DFT results

Within a calculation of effective masses (r2SCAN on HSE06's structure, without spin-orbit coupling), Li2MgSiO4 [I-4, no. 82] is found to have a ⟨m_h*⟩ of 5.29 m_e, a conduction-band density of states effective mass of 0.50 m_e, a smallest principal value of the conduction-band effective mass tensor of 0.48 m_e, a heaviest principal electron mass of 0.52 m_e, a CB to CB+1 separation ΔE at the CBM k-point of 1.62 eV and a hole density-of-states effective mass of 16.15 m_e.
Within r2SCAN, averaged at 300 K, PbHfO3 [Ima2, no. 46] is found to have a ⟨m_h*⟩ of 0.86 m_e.
CsVN2 [Fd-3m] was studied in r2SCAN, averaged at 300 K, where its ⟨m_h*⟩ equals 0.32 m_e.
TlCrS2 [R3m, no. 160] was studied in r2SCAN, averaged at 300 K, where its ⟨m_h*⟩ equals 0.61 m_e.
Within r2SCAN+rVV10, averaged at 300 K, Ag2PtBr6 [R-3, no. 148] is found to have a ⟨m_h*⟩ of 2.67 m_e.
trirutile MgSb2O6 was studied in r2SCAN, averaged at 300 K, where its ⟨m_h*⟩ equals 1.63 m_e.
Within r2SCAN, averaged at 300 K, LiSnN [P63mc] is found to have a ⟨m_h*⟩ of 1.02 m_e.
Within a calculation of effective masses (r2SCAN on HSE06's structure, without spin-orbit coupling), CaTeO3 [Pnma, no. 62] is found to have a ⟨m_h*⟩ of 1.53 m_e, a hole effective mass in the lightest direction of 0.96 m_e, a m_h* along the heaviest direction of 9.65 m_e, a hole density-of-states effective mass of 2.14 m_e, an energy separation to the next band at the valence band maximum of 0.17 eV and a minimum energy spacing between the highest and second-highest valence bands near the band edge of 0.00 eV.
Within r2SCAN, averaged at 300 K, FeSnSe2 [Pmmn, no. 59] is found to have a ⟨m_h*⟩ of 0.18 m_e.
Within a calculation of effective masses (r2SCAN on HSE06's structure, without spin-orbit coupling), Li8ZrO6 [R-3] is found to have a ⟨m_h*⟩ of 3.06 m_e, a conduction-band density of states effective mass of 10.06 m_e, a smallest principal value of the conduction-band effective mass tensor of 2.21 m_e, a heaviest principal electron mass of 9.63 m_e, a CB to CB+1 separation ΔE at the CBM k-point of 0.25 eV and a hole density-of-states effective mass of 4.74 m_e.
Within r2SCAN, averaged at 300 K, Cu2ZrS3 [Pmma, no. 51] is found to have a ⟨m_h*⟩ of 0.50 m_e.
Within a calculation of effective masses (r2SCAN on HSE06's structure, without spin-orbit coupling), In2O2(CO3) [Pnma, no. 62] is found to have a ⟨m_h*⟩ of 3.46 m_e, a conduction-band density of states effective mass of 0.37 m_e, a smallest principal value of the conduction-band effective mass tensor of 0.35 m_e, a heaviest principal electron mass of 0.42 m_e, a CB to CB+1 separation ΔE at the CBM k-point of 1.03 eV and a hole density-of-states effective mass of 5.59 m_e.